First-principles data

bare Ru(0001) substrate, ordered monolayer of the sulfonic acid C8H18O3S (R-SO3H → RSO3* + ½ H2, R = octyl), 3.97 molecules per nm², 1 per cell by BEEF-vdW on rev-vdW-DF2 geometries (remark: this kind of calculation missed its lab check; such changes were mostly too negative) → change in work function on coating -2.67 eV
m-Hf₀.₅Zr₀.₅O₂ (100) slab in vacuum (P21/c, 6 cation layers), Hf and Zr in alternate planes, with 2 NH3 taken up on each face per 27 Å² cell by HSE06 on r2SCAN+rVV10 geometries (remark: not checked against measurements; the lowest empty level may be a vacuum state; sensitive to the arrangement of H; the k-mesh can miss a band edge) → electron affinity (mean of both faces) 0.57 eV, theoretical band gap (counting any surface states) 4.59 eV
ferroelectric orthorhombic (Pca2_1) HfO₂(111) sandwiched between short-circuited Cu(111) electrodes, 6 cation planes thick, fcc Cu strained to fit the film, abrupt single-domain model, polarization counted from cubic fluorite by PBEsol on r2SCAN+rVV10 geometries (remark: the same calculation in HSE06 missed its lab check; the electrode is strained by up to 6.2%; an electrode reconstructed) → electron barrier (interface that the polarization points away from) 1.64 eV, electron barrier (interface that the polarization points toward) 1.48 eV, hole barrier (interface that the polarization points away from) 2.72 eV, hole barrier (interface that the polarization points toward) 2.87 eV
cubic TiN (titanium nitride) in Fm-3m, cubic, in tension along [110], other stresses relaxed by r²SCAN → strain energy (at 1% tensile strain) 1.4 meV/atom, strain energy (at 2.5% tensile strain) 8.6 meV/atom, strain energy (at 5% tensile strain) 32.2 meV/atom, strain energy (at 7.5% tensile strain) 68.6 meV/atom, strain energy (at 10% tensile strain) 115.3 meV/atom, strain energy (at 12.5% tensile strain) 170.4 meV/atom
amorphous In-Ga-Zn oxide (In:Ga:Zn = 1:1:2), Zn atom (bonded to 4 O; 3.95 Å from the defect) at interstitial H (charge -1; as H on metal; nearest metals In at 1.8 Å, In at 2.0 Å, In at 2.9 Å, Zn at 3.0 Å and Zn at 3.0 Å) by r²SCAN (remark: such values missed their lab check; a learned potential made the glass; usually not the lowest form at this charge; includes a lasting rearrangement of the glass) → quadrupole coupling C_Q of ⁶⁷Zn -22.5 MHz, field-gradient asymmetry η 0.87
beta-Si₃N₄, Pt_Si, charge -4, Pt relaxed off the site, no free-carrier scattering, 1e20 defects/cm³ by r2SCAN + T-matrix and Boltzmann transport (remark: this method missed its lab check on dopants that give free carriers; the defect's scattering is probably a little low; this method makes the pure crystal's conductivity far too high) → mean phonon-defect scattering rate from the force-constant change alone (2 THz) 1.2 ns⁻¹, mean phonon-defect scattering rate from the force-constant change alone (3 THz) 11 ns⁻¹, mean phonon-defect scattering rate from the force-constant change alone (4 THz) 28 ns⁻¹, mean phonon-defect scattering rate from the force-constant change alone (6 THz) 230 ns⁻¹, mean phonon-defect scattering rate from the force-constant change alone (8 THz) 240 ns⁻¹, mean phonon-defect scattering rate from the force-constant change alone (12 THz) 240 ns⁻¹
amorphous InGaZnO4, O atom (bonded to 2 Ga and 2 Zn at 1.87 to 2.24 Å), defect-free, quenched sample 6 by LAK on r2SCAN geometries (remark: such values missed their lab check; a learned potential made the glass) → quadrupole coupling C_Q of ¹⁷O -2.81 MHz
gas-phase dissociative ionization e⁻ + GaHMeCl → GaHMe⁺ + Cl + 2 e⁻ by r2SCAN-D4//ωB97X-D3(BJ) (remark: not checked against measurements) → thermochemical threshold energy at 0 K 11.16 eV
clean Mo(110) vs. amorphous HfO₂ with 6.7 OH/nm², initial uptake of MoCl5 after the inhibitor butanal (100 Pa; a full layer wherever it stays), precursor at 10 Pa by transition-state theory on r2SCAN+rVV10 (no better than guessing on published processes) (remark: this method missed its lab check on sticking probabilities; first steps on ideal surfaces, not a film's selectivity; one patch of a glass that a learned potential made; this approach missed its lab check on selectivity; uptake on HfO2 is rough; uptake on Mo(110) is rough) → log10 of the uptake rate on Mo(110) over that on HfO2 (250 °C) -0.6
clean (110) surface of NiAl, I atom (bonded to Si; one of 3 alike) of intact adsorbed SiI4, coverage 1.08 per nm² by r2SCAN+rVV10 (remark: at best metastable, as a reacted form is lower) → bond length I-Si 2.45 Å, height above the adsorbate-free surface's top heavy atom 3.7 Å
the reaction N2H4* → 2 NH2* on Rh(211) by r2SCAN+rVV10//rev-vdW-DF2 (remark: not checked against measurements; the slab's lower magnetic state isn't used) → reaction energy (each species adsorbed separately) -2.23 eV
layered hexagonal AlN, held flat, clamped to the wurtzite phase's (0001) plane at +2% biaxial strain by r²SCAN (remark: not checked against measurements) → lattice constant a 3.169 Å, lattice constant c 4.303 Å